Q: What does ωB97M-V/C-PCM//B3LYP-D4 give for the cleavage of the Si–Ge bond by aqueous F⁻ in the SiH2(GeH3)-GeH3 cluster model of SiGe (3 added explicit waters, c(etchant) = 1 mol/L, along the associative path) (remark: this method missed its lab check)?
A: The free energy of the product complex with respect to the isolated reactants at 25 °C is -16.8 kJ mol⁻¹.

Task: estimate the LC-ωPBE-D3(BJ)/SMD//B3LYP-D4 result for Si–Si bond cleavage by aqueous F⁻ at the (100)-like SiHF-Si edge site of the H-terminated Si10 cage cluster (3 added explicit waters, c(etchant) = 1 mol/L, along the associative path) (remark: this method missed its lab check).
Answer: free energy of the product complex with respect to the isolated reactants at 25 °C -56.9 kJ mol⁻¹

Task: estimate the ωB97M-V/SMD//B3LYP-D4 result for the aqueous cleavage of the Si-O bond of Si(OH)2F-OSi(OH)3 (a cluster model of SiO2) by acetic acid (3 further explicit waters, etchant at 1 mol/L, associative path) (remark: this method missed its lab check).
Answer: free energy of the product complex with respect to the isolated reactants at 25 °C 41.7 kJ mol⁻¹

Task: estimate the PBE0-D3(BJ)/SMD//B3LYP-D4 result for the aqueous cleavage of the B-O bond of B(OH)2-OSi(OH)3 (a cluster model of borosilicate glass) by HF2⁻ (3 further explicit waters, etchant at 1 mol/L, associative path) (remark: this method missed its lab check).
Answer: free energy of the product complex with respect to the isolated reactants at 25 °C 8.4 kJ mol⁻¹

Q: What does ωB97M-V/SMD//B3LYP-D4 give for Si–Si bond cleavage by aqueous F⁻ at the (100)-like Si(OH)2-Si edge site of the H-terminated Si10 cage cluster (3 added explicit waters, c(etchant) = 1 mol/L, along the associative path) (remark: this method missed its lab check)?
A: The free energy of the product complex with respect to the isolated reactants at 25 °C is -60.7 kJ mol⁻¹.

Q: What does ωB97M-V/SMD//B3LYP-D4 give for the aqueous cleavage of the Ge-O bond of Ge(OH)2F-OGe(OH)3 (a cluster model of GeO2) by H2O2 (keeping its O-O bond) (3 further explicit waters, etchant at 1 mol/L, associative path) (remark: this method missed its lab check)?
A: The free energy of the product complex with respect to the isolated reactants at 25 °C is 31.1 kJ mol⁻¹.

Task: estimate the ωB97M-V/C-PCM//B3LYP-D4 result for the aqueous cleavage of the Si-B bond of Si(OH)3-BH3⁻ (a cluster model of boron-doped silicon) by water (direct mechanism in pure water, no adduct, 3 extra explicit H2O) (remark: this method missed its lab check).
Answer: free energy of the product complex with respect to the isolated reactants at 25 °C -93.2 kJ mol⁻¹

Q: What does ωB97M-V/SMD//B3LYP-D4 give for the aqueous cleavage of the Sb-O bond of Sb(OH)2-OSb(OH)2 (a cluster model of the native oxide of a III-V compound of Sb) by water (3 additional explicit water molecules, pure water, associative mechanism) (remark: this method missed its lab check)?
A: The free energy of the product complex with respect to the isolated reactants at 25 °C is 19.7 kJ mol⁻¹.

Task: estimate the ωB97M-V/SMD//B3LYP-D4 result for NH4⁺-assisted Si–O cleavage by aqueous HF2⁻ in the Si(OSiH3)2(OH)-OSiH3 model of SiO2 (associative reaction path, 1 M etchant as a preformed complex, 3 added explicit waters) (remark: this method missed its lab check).
Answer: free energy of the product complex with respect to the isolated reactants at 25 °C 22.5 kJ mol⁻¹

Q: What does DLPNO-CCSD(T)/CBS//B3LYP-D4 plus ωB97M-V/SMD solvation give for OH⁻-induced Si–Si cleavage of SiH(SiH3)(OH)-SiH3 in water (cluster model for Si) (3 added explicit waters, c(etchant) = 1 mol/L, along the associative path) (remark: this method missed its lab check)?
A: The free energy of the product complex with respect to the isolated reactants at 25 °C is -98.7 kJ mol⁻¹.

Q: What does PBE0-D3(BJ)/SMD//B3LYP-D4 give for the reaction of HCl with the titanium silicate model compound Ti(OH)3-OSi(OH)3 to break the Ti–O bond under aqueous conditions (3 extra explicit H2O, [preassociated etchant] = 1 M, via initial coordination of the entering group to the metal) (remark: this method missed its lab check; includes the metal's uptake of water; the metal may hold too few waters; forms with a further bridge, which can be much lower, were left out)?
A: The free energy of the product complex with respect to the isolated reactants at 25 °C is 5.7 kJ mol⁻¹.

Q: What does DLPNO-CCSD(T)/CBS//B3LYP-D4 plus ωB97M-V/SMD solvation give for the Si-N cleavage reaction in the SiN_x wet etch by aqueous H3PO4 (model cluster Si(NH2)2(OH)-NHSiH3) (3 added explicit waters, c(etchant) = 1 mol/L, along the associative path) (remark: this method missed its lab check)?
A: The free energy of the product complex with respect to the isolated reactants at 25 °C is -87.3 kJ mol⁻¹.